Computed values

Within r2SCAN+rVV10 shifted to the HSE06 gap, Sm3Au3Sb4 (space group I-43d) is found to have a direct absorption at 589 nm of 80 per μm and an efficiency of an ideal solar cell 0.5 μm thick by direct absorption of 22.7 %.